Calculations on CH₃CH₂CHCH₂ on Mo(110) with RPBE//rev-vdW-DF2 (remark: the same calculation in rev-vdW-DF2 missed its lab check on binding energies) yield a ΔG of adsorption at 200 °C and a pressure of 10 Pa, harmonic adsorbate model of 0.65 eV, a ΔG of adsorption at 300 °C and a pressure of 10 Pa, harmonic adsorbate model of 0.94 eV and a ΔG of adsorption at 400 °C and a pressure of 10 Pa, harmonic adsorbate model of 1.22 eV. Calculations on a regular Al-O bond near the interface of amorphous Al₂O₃ on cubic bixbyite (Ia3̄) In₂O₃(001) (0.4 Å into the amorphous Al2O3 from interface 1, total charge 0, reaction: Al-O + H2 → Al-H + H-O) with r2SCAN+rVV10 (remark: one path at one site in one model; the bonds that change differ from those named; not checked against measurements) yield an energy of the reaction-path starting point relative to the neutral site and H₂ at infinite separation of 0.93 eV, an ETS − E(site⁰) − E(H₂, gas) of 2.15 eV and a FS energy referenced to the separated reactants, neutral site and gas-phase H₂ of 2.02 eV. With DFT-PBEsol, we obtain for Ti in fcc Cu at the Σ = 11 symmetric tilt boundary, GB plane (332), rotation axis [1-10] (one solute atom per 1.20 nm²) (remark: only its sign in r2SCAN was checked against measurements) a change in ideal work of separation per segregant atom, Rice-Wang thermodynamic model, segregant at its most favourable site on either fracture surface (negative if embrittling) of 0.14 eV. With r2SCAN+rVV10, we obtain for the reaction Ge-H* + PCl3 → Ge-Cl* + PHCl2 on Si₀.₅Ge₀.₅(100)(2×1) at 1 ML H coverage (one H on each dimer atom) (1.22 nm² cell) (remark: not checked against measurements; one random arrangement of the alloy) a ΔE_rxn (separated reactants → adsorbed products) of -0.70 eV, an overall reaction energy, separated reactants to separated products of -0.41 eV and a ΔE_des (gaseous product) of 0.29 eV. Calculations on Tc on Hf's site in monoclinic HfO2 in P21/c (net spin 2 μB at charge +1 and 3 μB at charge 0) with DD-r2SCAN (remark: the host also self-traps holes; such values missed their lab check) yield a vertical PL energy, valence band hole captured by the defect at q = 0 of 0.78 eV and a Franck-Condon photoionization energy for hole release from charge +1 of 3.76 eV. Calculations on B in place of one Ru atom 2.1 Å below the Ru(0001) surface with r2SCAN+rVV10 on rescaled rev-vdW-DF2 geometries (remark: the same calculation in rev-vdW-DF2 missed its lab check on pure metals) yield a substitutional incorporation energy (B source: gaseous BH₃ minus 3/2 H₂, Ru sink: crystalline Ru) of 0.68 eV and an E_seg (vs. equivalent site 4.2 Å deep, negative when this site is preferred) of -0.41 eV. With HSE06-D3(BJ)//r2SCAN+rVV10, we obtain for the reaction SiH2Cl2(g) → SiH2Cl* + Cl* (dissociative adsorption) at the two atoms of one dimer (bare Si and bare Si) on 2×1-reconstructed Si(001), otherwise Br-terminated (2.36 nm² cell) (remark: r2SCAN+rVV10 missed its lab check on barriers) an activation energy from the adsorbed state of 0.17 eV, a TS energy vs. separated reactants of -0.70 eV, a barrier for the reverse reaction of 1.69 eV and an overall reaction barrier, maximum energy rise from any state to a subsequent state of 0.17 eV. Calculations on a Si atom (bonded to 3 O at 1.61 to 1.65 Å and 1 N at 1.74 Å; 2.2 Å from the defect's centre; 1.1 Å into the amorphous SiO2 from the interface at the N face (000-1) of GaN) at interstitial H (charge +1; 2.4 Å into the amorphous SiO2 from the interface at the N face (000-1) of GaN) in a stack of GaN capped with SiO₂ on its polar surfaces with HSE06 ΔSCF (remark: atoms' shifts narrowly missed their lab check; one small model of the interface; the frozen core made Si's shifts 12% too large in test molecules) yield a ΔBE(Si 2p) vs. the interior mean of defect-free amorphous SiO₂ of 0.64 eV.